Calculated properties

[PBE0-D3(BJ)//ωB97X-D3(BJ)] gas-phase abstraction Ti(N(CH3)2)2Cl2 + H → Ti(N(CH3)2)2Cl + HCl (remark: the same calculation in ωB97M-V missed its lab check on transition metals' reaction enthalpies): reaction enthalpy at 298 K = 8.5 kJ/mol
[PW6B95-D3(BJ)//ωB97X-D3(BJ)] gas-phase protolysis MoO2(acac)2 + CH3CH(CH3)OH → MoO2(CH3CH(CH3)O)(acac) + Hacac, Hacac: acetylacetone (enol), acac: acetylacetonate (remark: the same calculation in ωB97M-V missed its lab check on transition metals' reaction enthalpies): reaction enthalpy at 298 K = 20.4 kJ/mol
[r²SCAN-D4//ωB97X-D3(BJ)] gas-phase reaction Ir(Me-amd)(CO)2 + HI → IrH(Me-amd)I(CO)2, Me-amd: N,N'-dimethylacetamidinate (remark: the same calculation in ωB97M-V missed its lab check on transition metals' reaction enthalpies; the path may end in a higher isomer of the product): reaction enthalpy at 298 K = -112.3 kJ/mol
[ωB97M-V//ωB97X-D3(BJ)] vapor-phase conversion of SiH(CH3)3 and SiH4 into SiH2(CH3)2 and SiH3CH3 by exchange of ligands (remark: not checked against measurements): reaction enthalpy at 298 K = 4.7 kJ/mol, Gibbs energy of reaction at 100 °C and 1 bar = -1.5 kJ/mol, Gibbs energy of reaction at 200 °C and 1 bar = -3.2 kJ/mol, Gibbs energy of reaction at 300 °C and 1 bar = -4.8 kJ/mol, Gibbs energy of reaction at 400 °C and 1 bar = -6.5 kJ/mol
[ωB97M-V//ωB97X-D3(BJ)] the gas-phase reaction MoCp2 + Si(OH)(NH2)3 → MoH(OSi(NH2)3)Cp2, second reactant: a molecular model of a silanol on nitride; surface modeled: silicon nitride (remark: not checked against measurements): reaction enthalpy at 298 K = -85.3 kJ/mol, Gibbs energy of reaction at 100 °C and 1 bar = -6.9 kJ/mol, Gibbs energy of reaction at 200 °C and 1 bar = 14.4 kJ/mol, Gibbs energy of reaction at 300 °C and 1 bar = 35.7 kJ/mol, Gibbs energy of reaction at 400 °C and 1 bar = 56.9 kJ/mol
[ωB97M-V//ωB97X-D3(BJ)] vapor-phase conversion of RhF6 and Zn(C2H5)2 into Rh(C2H5)F5 and Zn(C2H5)F by exchange of ligands (remark: not checked against measurements; a species has a lower, rearranged form; a species is a high-lying quartet, not what would really form): reaction enthalpy at 298 K = -266.1 kJ/mol, Gibbs energy of reaction at 100 °C and 1 bar = -278.5 kJ/mol, Gibbs energy of reaction at 200 °C and 1 bar = -282.0 kJ/mol, Gibbs energy of reaction at 300 °C and 1 bar = -285.6 kJ/mol, Gibbs energy of reaction at 400 °C and 1 bar = -289.2 kJ/mol
[PW6B95-D3(BJ)//ωB97X-D3(BJ)] gas-phase protolysis Zr(N(CH3)2)4 + HCOOH → Zr(N(CH3)2)3(HCOO) + HN(CH3)2 (remark: the same calculation in ωB97M-V missed its lab check on transition metals' reaction enthalpies): reaction enthalpy at 298 K = -109.2 kJ/mol
[r²SCAN-D4//ωB97X-D3(BJ) (ωB97X-V for some structures)] the gas-phase oxidative addition RuCl4 + H2O → RuH(OH)Cl4 (remark: the same calculation in ωB97M-V missed its lab check on transition metals' reaction enthalpies; a ground state's spin is unsure; a structure keeps a stray imaginary mode; spin-contaminated; a species has a lower, rearranged form; the path may end in a higher isomer of the product): reaction enthalpy at 298 K = 200.8 kJ/mol